Calculated properties

gaseous BH(NH2), name: amidohydridoboron by G0W0@ωB97X-D3(BJ)//ωB97X-D3(BJ) (remark: not checked against measurements) → binding energy of occupied level 1 (counted from the highest, with levels of like energy grouped) 8.2 eV, binding energy of occupied level 2 (counted from the highest, with levels of like energy grouped) 11.7 eV, binding energy of occupied level 3 (counted from the highest, with levels of like energy grouped) 13.8 eV, binding energy of occupied level 4 (counted from the highest, with levels of like energy grouped) 14.3 eV, binding energy of occupied level 5 (counted from the highest, with levels of like energy grouped) 17.8 eV, binding energy of occupied level 6 (counted from the highest, with levels of like energy grouped) 18.1 eV
β-silicon nitride, silicon–magnesium defect pair (Si_N–Mg_Si), N site, CN = 3 (Si), d_avg = 1.74 Å, M = 1 μB (q = +2), 0 μB (q = +1), metastable at q = +1 by HISS (remark: it has rearranged away from the named sites; a lower electronic state was found; such values missed their lab check) → emission width at 0 K (electron capture at charge +2) 0.50 eV, emission width at 0 K (hole capture at charge +1) 0.56 eV
amorphous indium zinc oxide with an atomic In:Zn ratio of 1:5, O atom (neighbours Zn at 1.96 Å (which has 4 O), Zn at 1.96 Å (4 O), Zn at 2.00 Å (4 O), Zn at 2.08 Å (5 O)), quenched, defect-free, sample ID 5 by r2SCAN ΔSCF (remark: not checked against measurements; a learned potential made the glass) → core-level O 1s binding-energy shift (relative to its element's mean in the defect-free film) -0.12 eV
C2H6 adsorbed on bare Ta(110), coverage 0.81 per nm², intact by rev-vdW-DF2 (remark: the same calculation in r2SCAN+rVV10 missed its lab check) → adsorption energy (negative if bound) -0.20 eV
titanium disilicide (TiSi₂) in No. 63, interstitial phosphorus (Pᵢ), host Si forced off its site and replaced there by P, exposed to 1 bar P2 gas, compound formation suppressed by r2SCAN (remark: not checked against measurements; the lowest interstitial has a host atom off its site, which may take a high barrier to reach; in the undisturbed crystal it would dissolve less, bind to vacancies more strongly and perhaps move faster) → log10 of the solubility in P atoms per host atom (100 °C) -52.2, log10 of the solubility in P atoms per host atom (400 °C) -30.9, log10 of the solubility in P atoms per host atom (800 °C) -20.9
F-terminated Ge(111) with one F per top-layer Ge atom, etch step (*Ge)3GeF + H2O(g) → (*Ge)2GeF(OH) + *GeH (H2O breaking the Ge-Ge back bond), lateral cell area of 1.25 nm² by ωB97M-V//r2SCAN+rVV10 (remark: not checked against measurements) → adsorption energy before reaction (negative if bound) -0.59 eV, reaction energy (from the separated reactants to the product) 0.50 eV
4H-silicon carbide in No. 186, vacancy–silicon defect pair (V_C–Si_C), 4H, q = +1, C1 defect symmetry by r2SCAN → mean distance from Si to 4 Si neighbours (for the defect's Si) 2.182 Å, net spin moment 1 μB
amorphous Al₂O₃/monolayer MoS₂ stack, O atom (bonded to 1 S at 1.51 Å and 1 Al at 1.94 Å with an angle of 146°; 0.0 Å from the defect's centre; 0.1 Å into the amorphous Al2O3 from the interface) at an O dangling bond (backed by two Al) (charge +1; 0.1 Å into the amorphous Al2O3 from the interface) in a stack by r2SCAN ΔSCF on HSE06+D3(BJ) geometries (remark: atoms' shifts narrowly missed their lab check; one small model of the interface; includes a wider rearrangement of the stack; atoms move off their sites; the defect has rebonded away from its first site) → core-level O 1s binding-energy shift (relative to the mean line inside the amorphous Al2O3 without the defect) 1.12 eV
H-terminated InN(0001) apart from the reaction site, reaction OH* + H* → H2O(g) (recombinative desorption) at two neighbouring top atoms (In-OH and In-H), three out of four top-layer atoms carry H, 1.30 nm² simulation cell by RPBE//r2SCAN+rVV10 (remark: r2SCAN+rVV10 missed its lab check on barriers; a structure isn't fully relaxed; its electronic state is in doubt; the surface rearranged as it relaxed) → reverse barrier (from the adsorbed products) 0.82 eV
atomic H adsorbate on the Mo(100) slab, hydrogen overlayer of 10.1 atoms/nm² (8 per cell), most loosely bound atom at its most stable binding site, others left adsorbed by rev-vdW-DF2 → height of H above the clean surface's top atoms 1.10 Å, distance from H to the nearest Mo 1.88 Å, distance from H to the nearest other H of the layer 2.37 Å, Bader charge of H -0.40 e
amorphous indium gallium oxide with an atomic In:Ga ratio of 1:2, O atom (bonded to 1 In and 2 Ga; 3.99 Å from the defect) (the higher in shift of 2 such) at an O vacancy holding two H (charge 0; as two H on metals; the missing O was bonded to 3 Ga; nearest metals Ga at 1.9 Å, Ga at 2.3 Å, Ga at 2.4 Å, Ga at 2.9 Å and Ga at 3.0 Å) by r2SCAN (remark: not checked against measurements; a learned potential made the glass; with the core hole its sign may differ) → initial-state O 1s binding-energy shift (relative to its element's mean in the defect-free film) 0.45 eV, initial-state O 1s binding-energy shift (relative to the same atom without the defect) 0.05 eV
thermal ALD of Ni on Ni(111) from Ni(tmeda)Cl2, then O2, then H2, doses: 10 Pa for 2 s then 100 Pa for 10 s then 100 Pa for 10 s, with 5 s purges, tmeda: tetramethylethylenediamine by a mean-field microkinetic model on RPBE//rev-vdW-DF2 (worse than guessing on published processes) (remark: this model missed its lab check; the model has no sink for the precursor's carbon, so any that stays limits growth; the precursor may be bound too weakly, as this method favours another spin; unlimited, CVD-like growth from an endless supply of gas, with solid C favoured) → net Ni growth per cycle (400 °C) 2.0 atoms/nm²
gallium phosphide (GaP), vacancy–oxygen defect pair (V_Ga–O_P), charge -1, spin 1/2, about C1 symmetry, nucleus: Ga with 4 P at 2.33 to 2.38 Å, 2.33 Å from the atom with the most spin by r2SCAN on HSE06 geometries → net spin on the atom (in its Voronoi cell) 0.006 electrons
the aqueous cleavage of the Ge-S bond of GeH2(OH)-SGeH3 (a cluster model of GeS2) by water, 3 further explicit waters, in pure water, associative path by ωB97M-V/SMD//B3LYP-D4 (remark: this method missed its lab check; no saddle was found, so a constrained structure stands in for it) → electronic energy of the second transition state relative to the separated reactants (Ge-S breaks) 40.3 kJ/mol
homogeneous gas-phase protolytic reaction between Ta(OH)Br₄ and H₂O producing Ta(OH)₂Br₃ and HBr by PBE0-D3(BJ)//ωB97X-D3(BJ) (remark: the same calculation in ωB97M-V missed its lab check on transition metals' reaction enthalpies) → reaction enthalpy at 298 K -3.4 kJ/mol
amorphous phase of In-Ga-Zn-O with 1:4:1 cation stoichiometry, O atom (neighbours Ga at 1.89 Å (which has 5 O), Ga at 1.94 Å (6 O), In at 2.10 Å (6 O)), quenched sample no. 4, free of defects, convolved with a 1 eV broadening function, energies calibrated on the observed peak of ZnO by r2SCAN with a full core hole (remark: not checked against measurements; a learned potential made the glass) → peak cross-section of the O K-edge absorption (1st of 3 peaks) 0.95 Mb, peak cross-section of the O K-edge absorption (2nd of 3 peaks) 0.91 Mb, peak cross-section of the O K-edge absorption (3rd of 3 peaks) 0.70 Mb
single Hf atom on freestanding 1T-TiS₂ monolayer with two S vacancies at nearest sites on opposite faces, at the preferred binding site by r2SCAN+rVV10 (remark: at its deepest site the atom has taken the place of one Ti, which it pushed off; a lower state that displaces an atom of the sheet isn't counted) → distance from the sheet's mid-plane 0.25 Å, Bader charge of Hf 2.02 e, Hirshfeld moment of Hf 0.03 μB, net spin moment 2 μB, shortest Hf-S distance 2.38 Å, shortest Hf-Ti distance 3.09 Å
amorphous In-Ga-Zn oxide (In:Ga:Zn = 10:1:1), O atom (of those within 4 Å) whose 1s level changes most at an O vacancy (charge 0) by r2SCAN with a full core hole (remark: such values missed their lab check; a learned potential made the glass; some sites may ionize in a larger cell; some sites aren't minima in HSE06; some sites include a lasting rearrangement of the glass) → centroid of the O K-edge absorption (over 528 to 548 eV, with 1 eV broadening, calibrated to ZnO's measured peak, mean over the 6 sites where it's bonded to 3 In) 538.12 eV, centroid of the O K-edge absorption (over 528 to 548 eV, with 1 eV broadening, calibrated to ZnO's measured peak, mean over the 8 sites where it's bonded to 4 In) 538.11 eV, shift of the onset of the O K-edge absorption (relative to the same atom without the defect, mean over 26 sites) -0.40 eV, shift of the onset of the O K-edge absorption (relative to the same atom without the defect, lowest of 26 sites) -0.84 eV, shift of the onset of the O K-edge absorption (relative to the same atom without the defect, highest of 26 sites) 0.23 eV, scatter (1σ) of the shift of the onset of the O K-edge absorption (over 26 sites) 0.24 eV
adsorbed Cu monomer on Cl-modified Co(0001) (¼ ML Cl) by r2SCAN+rVV10 (remark: not checked against measurements; the search for paths was incomplete; a lower site may have been missed; the adatom is metastable, as it's lower once it enters or rearranges the surface; it may sink or react before it hops; the added element's arrangement is assumed) → hopping diffusion barrier in the easiest direction 0.164 eV
platinum (Pt) in No. 225, kink in the close-packed A ledge with a square microfacet on the (111) surface plane, averaged over platinum atoms having 7 neighbors within a 3.32 Å radius, from high-index (659) without reconstruction, 9.7 Å between kinks, terraces of width 9.1 Å by PBEsol → outward displacement from the bulk site (normal to the vicinal surface) -0.20 Å, mean change in its bond lengths from the bulk -2.6 %, centre of its occupied d states (relative to the Fermi level) -2.65 eV
restructured fluorinated hexagonal La₂O₃(0001) bearing F, with 5.0 HF nm⁻² adsorbed, reaction HF(g) → HF(surface, split or whole), lateral cell area of 1.20 nm² by HSE06//r2SCAN+rVV10 (remark: not checked against measurements; a rebuilt layer, which a real surface needn't reach) → mean reaction energy (from zero up to this coverage) -1.48 eV, mean reaction energy (from 3.3 per nm² up to this coverage) -1.81 eV
amorphous indium gallium oxide with an atomic In:Ga ratio of 2:1, In atom (neighbours O at 2.08, 2.09, 2.14 and 2.19 Å; H at 1.83 Å; nearest metal In at 3.29 Å; 1.83 Å from the defect) at two interstitial H from a split H2 (charge 0; as one H on metal and a hydroxyl; the metals nearest to either H are In at 1.8 Å, Ga at 2.6 Å, In at 2.7 Å, In at 2.7 Å and In at 2.8 Å) by LAK on r2SCAN geometries (remark: such values missed their lab check, which had only other elements; a learned potential made the glass) → quadrupole coupling C_Q of ¹¹⁵In 242 MHz, field-gradient asymmetry η 0.44
aluminum nitride (AlN), zirconium–silicon defect pair (Zr_Al–Si_Al), charge +1, spin 1/2, about C1 symmetry, nucleus: Si with 4 N at 1.73 to 1.79 Å, part of the defect, 3.25 Å from the atom with the most spin by r2SCAN on HSE06 geometries (remark: the isotropic part lacks core polarization) → isotropic ²⁹Si hyperfine coupling a -42.3 MHz, axial ²⁹Si hyperfine coupling b (A∥ = a + 2b) -2.14 MHz
hydroxylated bixbyite In2O3(111), with 3.4 bridging OH per nm², C atom (in C5H7O2; bonded to H and 2 C) of reacted acetylacetone (enol) (split into C5H7O2 (on In) and H (on O)), coverage 0.56 per nm² by r2SCAN on r2SCAN+rVV10 geometries (remark: other products may be lower) → Bader charge of C (ground state) 0.03 e, Bader charge of C (with the core hole, counting its charge) -1.26 e, adsorbate's gain of Bader electrons with the core hole (which overstates the charge transfer) 0.17